Computed values

Q: What does r²SCAN+D3(BJ) give for Na2YScS4 (space group P2/m) (remark: doubtful: it includes the strain energy of another functional's geometry)?
A: The formation energy from the elements is -2.17 eV atom⁻¹.

Task: estimate the SevenNet-l3i5 (machine-learned potential) result for LiRuSb2O6 (space group R3) (remark: doubtful: it relaxed to a cell whose proportions differ from the given one's by over 8%).
Answer: formation energy from the elements -1.27 eV atom⁻¹

Q: What does r2SCAN give for MgPb2SnS4 (space group P2/m)?
A: The formation energy from the elements is -0.81 eV atom⁻¹.

Task: estimate the r2SCAN result for Na2H4O2BrI (space group Pmm2).
Answer: formation energy from the elements -1.32 eV atom⁻¹

Q: What does LAK give for Ca4TeO3 (space group Pm-3m) (remark: doubtful: it includes the strain energy of another functional's geometry)?
A: The formation energy from the elements is -2.14 eV atom⁻¹.

Q: What does HSE06 give for TiB3N4 (space group Pm)?
A: The formation energy from the elements is -0.99 eV atom⁻¹.

Task: estimate the mBEEF result for Sr4Ir4AlSnSi2 (space group I4mm).
Answer: formation energy from the elements -0.61 eV atom⁻¹

Q: What does r²SCAN+rVV10 give for MgLu2IrO6 (space group R-3)?
A: The formation energy from the elements is -2.72 eV atom⁻¹.